Simulation summary

crystal & case & functional & remark & result \\
\hline
amorphous In-Ga oxide (In:Ga = 1:5) & O atom (bonded to 1 In and 2 Ga at 1.84 to 2.15 Å), defect-free, quenched sample 3 & r2SCAN with semicore states & such values missed their lab check; a learned potential made the glass & nuclear quadrupole coupling constant C_Q of ¹⁷O 5.43 MHz \\
atomic Br adsorbed on bare monoclinic HfO2(-111) & coverage 0.76 per nm² & rev-vdW-DF2//r2SCAN+rVV10 & not checked against measurements & ΔE_ads (negative means binding) -1.18 eV; E_ads (vs. ½ Br2) 0.06 eV \\
anatase TiO2:Ga (2 Ga replacing Ti, 1 O vacancy, 24-formula-unit cell) & lowest-energy configuration found, zero stress, space group Pm, axes of the ideal anatase cell with a ≤ b & r2SCAN+rVV10 & not checked against measurements; an anion lies between two sites, so this means little; includes local shifts around the defects & average polar displacement of Ti along a 0.000 Å; avg. Ti polar shift ∥ b 0.026 Å; mean polar displacement Δ_Ti along c 0.018 Å; polarization P from ionic displacements and formal charges 5.6 μC cm⁻² \\
reaction chd* → cyclo[CH2CHCHCHCHCH]* + H* on Ru(0001) precovered with 2.5 acac per nm² & 1.59 nm² cell, acac: acetylacetonate, chd: 1,3-cyclohexadiene & harmonic transition-state theory on optB88-vdW//rev-vdW-DF2 & the same calculation in rev-vdW-DF2 missed its lab check on clean surfaces' barriers; any barrier to entering the layer is left out; may be too fast, as any rise to the separated fragments isn't counted & common logarithm of the reaction probability per surface collision from the gas phase at 300 °C, layer blocking not included 0.0 \\
substitutional C on an O site near the amorphous HfO2/amorphous In2O3 interface & a-In2O3 side of interface 1, d = 6.4 Å & DFT-HSE06 & one site in one model; a metastable level; the glass itself may hold the carrier; includes a wider rearrangement of the stack; an unsure charge correction; this method missed its lab check & trap energy E_T − E_V for the +5/+4 transition, with respect to the a-In2O3 valence band 1.26 eV \\
amorphous In-Ga-Zn oxide (In:Ga:Zn = 2:1:2) & Ga atom (neighbours O at 1.83, 1.87 and 1.88 Å; H at 1.58 Å; nearest metal In at 3.04 Å; 1.58 Å from the defect) at an O vacancy holding one H (charge -1; as H on metal; the missing O was bonded to 1 Ga and 3 Zn; nearest metals Zn at 1.7 Å, Ga at 2.1 Å, Zn at 2.5 Å, Zn at 2.8 Å and In at 2.8 Å) & HSE06 on r2SCAN geometries & such values missed their lab check; a learned potential made the glass; it may ionize in a larger cell; metals trap two of the electrons, and in HSE06 such forms are almost never as stable as charge +1 & C_Q(⁷¹Ga) 19.6 MHz; asymmetry parameter of the nuclear quadrupole interaction 0.76 \\
cyclopentadienyl complex Al(CH3CH(CH2)CH3)2Cp adsorbed on the Al-terminated (10-11) surface of Ni2Al3 & - & r2SCAN+rVV10//rev-vdW-DF2 & the same calculation in rev-vdW-DF2 missed its lab check; an adsorbate's ring lies on the surface, and has nearly left its metal & E_form vs. Al(CH3CH(CH2)CH3)2Cp(g) -2.16 eV; ΔE_f (vs. Al(s), CH4(g), H2(g)) 10.11 eV \\
thermal ALD of MoSi2 on Mo/Si-terminated tetragonal MoSi2(110) from MoF6, then SiHCl3, then H2 & doses: 10 Pa for 2 s then 100 Pa for 10 s then 100 Pa for 10 s, with 5 s purges & a mean-field microkinetic model on RPBE//rev-vdW-DF2 (worse than guessing on published processes) & this model missed its lab check; some by-products' volatility is assumed; saturation is unsure, as dense layers rebuild the surface; self-limited growth; the amount may depend on the film's assumed reach & net number of Mo atoms deposited per unit area per cycle at 300 °C 0.82 atoms/nm²; net number of Si atoms deposited per unit area per cycle at 300 °C 1.6 atoms/nm² \\
wurtzite AlN & complex formed by a Si-on-Al substitution and a N interstitial, charge +1, Cs symmetry, local vibrational mode: the highest of 2, mainly a stretch of N-N & PBEsol at r2SCAN's lattice & - & vibrational frequency in the harmonic approximation 1317 cm^-1 \\
P_Si at a Si dangling-bond site backed by three Si atoms near the Si(001)/HfSiO4 interface & interface 2 (lower Si(001) face in contact with HfSiO4), 0.6 Å into the Si & HISS & one site in one model; shallow levels aren't counted & defect charge stable across the Si bandgap 0.00 e \\
zinc blende SiC & Au-on-Si substitution, 3C polytype, charge 0, spin 3/2, about Td symmetry, nucleus: Si with 4 C at 1.89 Å, 4.36 Å from the atom with the most spin, mean of 6 alike & DD-PBE0 on HSE06 geometries & - & integrated spin magnetization in the atom's Voronoi volume 0.001 electrons \\
amorphous In-Ga oxide (In:Ga = 3:1) & O atom (of a hydroxyl; neighbours In at 2.25 Å (which has 6 O), In at 2.25 Å (6 O), In at 2.63 Å (6 O); H at 0.972 Å; 0.97 Å from the defect) at interstitial H (charge +1; as a hydroxyl; nearest metals Ga at 2.5 Å, In at 2.5 Å, In at 2.6 Å, In at 2.6 Å and In at 3.1 Å), 1 eV broadening, energy scale calibrated to ZnO's measured peak & LAK with a full core hole on r2SCAN geometries & not checked against measurements; a learned potential made the glass & cross section at the 1st of 2 maxima in the O K-edge NEXAFS spectrum 1.73 Mb; O K-edge XAS peak cross-section (peak 2 of 2) 1.03 Mb \\